Simulation summary

The point defect Sb_Te in rock-salt barium telluride (sublattice concentration 1/16) was studied in PBEsol, where its net magnetic moment of the simulation cell (spin only) equals 1 Bohr magnetons and its largest local spin magnetic moment μ_spin equals 0.407 Bohr magnetons.
The neutral point defect Va_Cl (2-fold site) in hafnium tetrachloride [P-1, no. 2] (periodic cell with 30 atoms) was studied in LDA, where its net magnetic moment of the simulation cell (spin only) equals 1 Bohr magnetons and its largest local spin magnetic moment μ_spin equals 0.450 Bohr magnetons.
Within WC, the point defect Co_Li in KLiTe [P4/nmm, no. 129] (+1.5% equibiaxial strain parallel to (001), Co doping level 25%) is found to have a net magnetic moment of the simulation cell (spin only) of 2 Bohr magnetons and a largest local spin magnetic moment μ_spin of 1.824 Bohr magnetons.
Within PBEsol, the point defect Al_Ge (site 2 of 2) in Ge5HfN8 [I-4, no. 82] (sublattice concentration 1/10) is found to have a net magnetic moment of the simulation cell (spin only) of 0.998 Bohr magnetons and a largest local spin magnetic moment μ_spin of 0.062 Bohr magnetons.
The neutral point defect S_Cl in NbS2Cl2 [C2/m, no. 12] (periodic cell with 30 atoms) was studied in vdW-DF-cx, where its net magnetic moment of the simulation cell (spin only) equals 0.999 Bohr magnetons and its largest local spin magnetic moment μ_spin equals 0.337 Bohr magnetons.
P substituting for S (site 1 of 6) in Cd5HgS6 [P3m1] (1 in 18) was studied in r²SCAN (remark: doubtful: the moment doesn't fit the electron count, so bands are partly filled on this k-mesh), where its net magnetic moment of the simulation cell (spin only) equals 0.712 Bohr magnetons and its largest local spin magnetic moment μ_spin equals 0.190 Bohr magnetons.
Within PBE+D3(BJ), a neutral In vacancy in InGaS2 [P-6m2] (32-atom cell) (remark: doubtful: the moment doesn't fit the electron count, so bands are partly filled on this k-mesh) is found to have a net magnetic moment of the simulation cell (spin only) of 0.556 Bohr magnetons and a largest local spin magnetic moment μ_spin of 0.029 Bohr magnetons.
The neutral point defect Va_C in CdZnC4N4S4 [I-4, no. 82] (periodic cell with 28 atoms) was studied in PBE, where its net magnetic moment of the simulation cell (spin only) equals 2 Bohr magnetons and its largest local spin magnetic moment μ_spin equals 1.140 Bohr magnetons.